Calculated properties

[DFT-PBE] Ti4CrWN6 (No. 12) (remark: doubtful: the cell and its end members may not have kept one structure): ΔH_mix relative to Ti2CrN3 (Immm) and Ti2WN3 (Immm) = 1.616 meV atom⁻¹